DFT results

When rhombohedral Na2ICl (space group R-3m) is calculated with r2SCAN+rVV10, the formation energy from the elements is -1.8 eV/atom.
When orthorhombic MgBaF4 (space group Cmc2_1) is calculated with DFT-r2SCAN, the net spin moment is 0.0 μB per atom.
When the (110) surface plane of cubic In2Sr6N (space group Fm-3m) is calculated with DFT-r2SCAN, the surface energy is 0.6 J m⁻².
When hexagonal Ta3Te4 (space group P6_3/m) is calculated with r2SCAN+rVV10, the shear modulus is 44 GPa and the modulus of elasticity is 110 GPa.
When triclinic W8Cu3Bi4LiO32 (space group P-1) is calculated with DFT-HSE06, the net spin moment is 0.0 μB per atom.
We ran r2SCAN+rVV10 on rhombohedral In2Hg2S (space group R-3m) and found that its mass density is 9.16 g/cm³, its decomposition energy ΔEd (compound minus competing phases) is 29 meV per atom, its cohesive energy is 2.22 eV/atom and its density of states at the Fermi energy is 0.34 per eV per atom.
We ran r2SCAN+rVV10 on monoclinic TaTeCl9 (space group C2/c) and found that its bulk modulus is 11 GPa.
We ran DFT-r2SCAN on tetragonal VBaN2 (space group P4/nmm) and found that its net spin moment is 0.0 μB per atom.
When Ba4Bi3 (space group I-43d) is calculated with r2SCAN+rVV10, the formation energy from the elements is -1.2 eV/atom.
When the (11-21) surface plane of hexagonal Zn2Ag3Ba (space group P6/mmm) is calculated with r2SCAN+rVV10, the surface energy is 0.9 J m⁻².
When tetragonal AlAg2Pd2 (space group I4/mmm) is calculated with DFT-r2SCAN, the formation energy from the elements is -0.5 eV/atom.
We ran DFT-r2SCAN on the (11-20) surface of Li2CaAu3 (space group P63/mmc) and found that its workfunction is 3.2 eV.